r2SCAN meta-GGA predicts that an In atom (bonded to 5 O; 2.54 Å from the defect) at interstitial H (charge -1; as a hydroxyl; nearest metals Ga at 2.4 Å, Zn at 2.5 Å, In at 2.5 Å, Zn at 3.0 Å and In at 3.0 Å) in low-density amorphous structure of InGaZnO4 at 4.75 grams per cubic centimetre (remark: not checked against measurements; a learned potential made the glass; it may ionize in a larger cell; metals trap two of the electrons, and in HSE06 such forms are almost never as stable as charge +1; without the cell's charged background, about 0.2 eV higher per unit of positive charge; with the core hole its sign may differ) has an initial-state In 1s binding-energy shift (relative to its element's mean in the defect-free film) of 0.21 eV and an initial-state In 1s binding-energy shift (relative to the same atom without the defect) of 0.14 eV.